Calculated properties

1. triclinic Ir2Ti6AgSr7O24 in P1, triclinic: hybrid DFT (HSE06) density 6.23 g/cm³, energy above competing phases 31 meV/atom
2. tetragonal Zr7YBa16O32 in P4/mmm, tetragonal: r2SCAN0 density 6.03 g/cm³, energy above competing phases 23 meV/atom
3. monoclinic Be8Si8Sb15Se in C2, monoclinic: HSEsol density 4.85 g/cm³, energy above competing phases 98 meV/atom
4. tetragonal GaNi2Li in I4/mmm, tetragonal: DFT (r2SCAN) density 7.23 g/cm³, energy above competing phases -20 meV/atom, cohesive energy 3.73 eV/atom, states at Fermi level 0.29 per eV per atom
5. monoclinic Nb36Sr5BaO96 in C2, monoclinic: DFT (r2SCAN) density 5.05 g/cm³, energy above competing phases 17 meV/atom, cohesive energy 6.70 eV/atom
6. orthorhombic Nb2ZrN4 in Cmcm, orthorhombic: DFT (r2SCAN) density 7.04 g/cm³, energy above competing phases 34 meV/atom, cohesive energy 6.75 eV/atom, states at Fermi level 0.46 per eV per atom
7. Cu3Au4Al in I4/mmm: DFT (r2SCAN) density 14.09 g/cm³, energy above competing phases -1 meV/atom, cohesive energy 3.78 eV/atom, states at Fermi level 0.28 per eV per atom
8. monoclinic OsSn7Ga16O32 in Cm, monoclinic: DFT (r2SCAN) density 5.34 g/cm³, energy above competing phases 174 meV/atom, cohesive energy 4.71 eV/atom
9. Mn(BF4)F in C2/c: r2SCAN+U density 2.91 g/cm³, energy above competing phases 15 meV/atom
10. AuSn3Se2 in I4/mmm: DFT (r2SCAN) density 7.82 g/cm³, energy above competing phases 50 meV/atom, cohesive energy 3.34 eV/atom, states at Fermi level 0.27 per eV per atom
11. Ca2Al3Ge in Cm: DFT (r2SCAN) density 2.94 g/cm³, energy above competing phases 79 meV/atom, cohesive energy 3.52 eV/atom, states at Fermi level 0.40 per eV per atom
12. rhombohedral Ru5Zr2Si3 in R-3m, rhombohedral: DFT (PBEsol) density 9.11 g/cm³, energy above competing phases 25 meV/atom, states at Fermi level 0.02 per eV per atom
13. tetragonal Au8Rh in I4/mmm, tetragonal: r2SCAN+rVV10 density 18.44 g/cm³, energy above competing phases 56 meV/atom, cohesive energy 3.98 eV/atom, states at Fermi level 0.50 per eV per atom
14. orthorhombic Hf2CaSrO6 in Imm2, orthorhombic: DFT (r2SCAN) density 7.27 g/cm³, energy above competing phases 20 meV/atom, cohesive energy 7.00 eV/atom
15. Hf2S in P63/mmc, no spin: DFT (r2SCAN) density 11.11 g/cm³, cohesive energy 6.40 eV/atom, states at Fermi level 0.37 per eV per atom [observed: Hf2S (P63/mmc): density 11 g/cm³ (x-ray)]
16. GaSiSe3 in P-31m: r2SCAN+rVV10 density 4.82 g/cm³, energy above competing phases 58 meV/atom, cohesive energy 3.71 eV/atom